{"compound": "Na5AsO4Te", "space_group": "P4/nmm", "method": "mBJ", "remark": "doubtful", "directional harmonic mean hole mass ⟨1/m_h*⟩⁻¹ [mₑ]": 3.342}
{"compound": "Zn2ZrSn3O10", "space_group": "Cm", "method": "GW (G0W0@r2SCAN)", "computed band gap [eV]": 3.74}
{"compound": "PdV2Te6", "space_group": "C2/m", "system": "sheet, 2 layers", "method": "HSE06+D3(BJ)", "net spin moment [μB per atom]": 0.34}
{"compound": "KPtF6", "space_group": "R-3m", "system": "Sr at the K position, 25% Sr", "method": "PBEsol", "DOS within ~0.4 eV of E_F [states/eV per atom]": 0.877}
{"compound": "MgS", "space_group": "P42/mnm", "system": "(100) surface, 10.2 Å film", "method": "PET-OMat-S (machine-learned potential)", "surface energy [J/m^2]": 0.40}
{"compound": "Pd2InPb3", "space_group": "Fmm2", "method": "r2SCAN", "E_f [eV per atom]": -0.27}
{"compound": "Y3Sc2", "space_group": "R-3m", "system": "neutral Sc vacancy, 35-atom cell", "method": "r2SCAN", "DOS within ~0.4 eV of E_F [states/eV per atom]": 1.642}
{"compound": "Cs5CuAs2 (10-10) surface", "space_group": "R-3m", "system": "5.3 Å film", "method": "BEEF-vdW", "electron work function [eV]": 2.01}